DFT results

Formula  Space group  Theory  Remark  Result
hexagonal TmPt<sub>2</sub>Sn  P6<sub>3</sub>/mmc  DFT-r2SCAN  -  E<sub>form</sub> -1.11 eV per atom
orthorhombic Mg<sub>6</sub>Rh  Cmcm  DFT-r2SCAN  -  Mg–Rh nearest-neighbor distance 2.69 Å
monoclinic BaInTaO<sub>5</sub>  C2/c  DFT-r2SCAN  elastically unstable  single-crystal elastic constant C44 10.3 GPa; single-crystal elastic constant C55 68.5 GPa; single-crystal elastic constant C66 32.2 GPa; single-crystal elastic constant C15 57.1 GPa; single-crystal elastic constant C25 10.6 GPa; single-crystal elastic constant C35 -14.2 GPa
tetragonal Cs<sub>3</sub>TaCl<sub>7</sub>  P4/mbm  r2SCAN+rVV10  -  volume per atom 32.6 Å³ per atom
monoclinic Ba<sub>4</sub>UPu<sub>3</sub>O<sub>12</sub>  C2/m  DFT-HSE06  -  calculated electronic band gap 0.64 eV
tetragonal V<sub>3</sub>Mn<sub>4</sub>Co  P4/mmm  DFT-r2SCAN  -  unscreened Drude plasma frequency ħω_p 3.40 eV; unscreened plasma energy (minimum over polarisation directions) 3.16 eV; energy of the lowest-lying plasmon 9.63 eV; solar absorptance α<sub>s</sub> (opaque) 45 %; light transmittance τ<sub>v</sub> of a 10 nm layer 21 %; width of the hyperbolic frequency range 0.00 eV
tetragonal Ba<sub>2</sub>HfTiO<sub>6</sub>  P4mm  r2SCAN shifted to the HSE06 gap  -  n<sub>o</sub>(589 nm) 2.16; n (E ∥ c, λ = 589 nm) 2.13
tetragonal Zr<sub>2</sub>Pt<sub>2</sub>Au  P4/mbm  DFT-r2SCAN  -  Zr 4d orbital occupancy per atom 3.0; occupied Zr 4d band center relative to the Fermi level -3.01 eV; Pt 5d orbital occupancy per atom 8.9; occupied Pt 5d band center relative to the Fermi level -4.08 eV; Au 5d orbital occupancy per atom 9.6; occupied Au 5d band center relative to the Fermi level -4.58 eV
monoclinic Nb<sub>2</sub>V<sub>2</sub>W<sub>3</sub>  C2/m  DFT-r2SCAN  -  optical absorption per unit volume of a small spherical particle in water between 400 and 700 nm 11 μm²/μm³; optical absorption per unit volume of a small spherical particle in water between 700 and 1350 nm 4.2 μm²/μm³
tetragonal Ca<sub>2</sub>Au<sub>3</sub>ZnGa<sub>4</sub>  P-4m2  DFT-r2SCAN  -  mean Bader charge on calcium atoms 1.45 e; mean Bader charge on gold atoms -1.24 e; mean Bader charge on zinc atoms -0.02 e; mean Bader charge on gallium atoms 0.21 e
hexagonal FeCo<sub>6</sub>Ga  P-6m2  DFT-r2SCAN  -  magnetization 1.70 T; spin polarization at the Fermi level -66 %
C28H24Cu2N6O12  P-1  r2SCAN+rVV10  -  electric field gradient V<sub>zz</sub> at Cu -11.2 ×10²¹ V/m²; asymmetry parameter of the electric field gradient at Cu 0.07; size of the Cu NMR quadrupolar coupling C<sub>Q</sub> 59.5 MHz; highest nuclear quadrupole resonance frequency of copper 29.8 MHz